Computed values

Crystal	System	Theory	Remark	Result
α-quartz SiO2(0001) with 9.7 F per nm²	etch step (*O)2SiF2 + ClF3(g) → (*O)SiF3 + *OClF2 (ClF3 breaking the Si-O back bond), 1.44 nm² supercell	r²SCAN+rVV10	-	silicon-fluorine distance in the transition-state geometry, for the bond that forms 1.69 angstrom; oxygen-chlorine distance in the transition-state geometry, for the bond that forms 2.16 angstrom; fluorine-chlorine distance in the transition-state geometry, for the bond that breaks 2.30 angstrom; silicon-oxygen distance in the transition-state geometry, for the bond that breaks 1.80 angstrom; lower bound on the imaginary-mode wavenumber of the transition state 58 cm⁻¹
F-terminated Si(100)-(2×1) (one F per dimer atom)	etch step (*Si)2(*SiF)SiF + HF(g) → (*Si)2SiF2 + *SiHF (HF breaking the Si-Si dimer bond; doped with As; As in place of a subsurface Si, two bonds from the site), cell area 1.18 nm²	r²SCAN+rVV10	a state is metallic, and so sensitive to the k-mesh	Si-F distance at the transition state (a bond that the reaction forms) 1.94 Å; Si-H distance at the transition state (a bond that the reaction forms) 2.08 Å; fluorine–hydrogen separation in the transition state for the bond that breaks 1.01 angstrom; TS bond distance of the Si–Si bond cleaved in the reaction 2.94 angstrom; lower bound for the imaginary wavenumber at the transition state 409 cm⁻¹
NH₂/NH-terminated β-Si₃N₄(0001) (6.0 and 6.0 nm⁻², respectively)	etch step (*N)SiF3 + HF(g) + HF(g) → *NH + HF(g) + SiF4(g) (HF breaking the last Si-N back bond, with a second HF as the proton's relay; once the site has reacted with 2 HF; the site also has a dative bond), 1.50 nm² supercell	r²SCAN+rVV10	the reference surface relaxed to a lower form; the saddle covers only a later part of the step	silicon-fluorine distance in the transition-state geometry, for the bond that forms 2.02 angstrom; fluorine-hydrogen distance in the transition-state geometry, for the bond that forms 1.55 angstrom; nitrogen-hydrogen distance in the transition-state geometry, for the bond that forms 2.13 angstrom; r‡(F-H), shorter of two cleaved bonds 0.96 angstrom; F-H interatomic distance at the saddle point, longer of two bonds the reaction breaks 0.96 angstrom; silicon-nitrogen distance in the transition-state geometry, for the bond that breaks 1.93 angstrom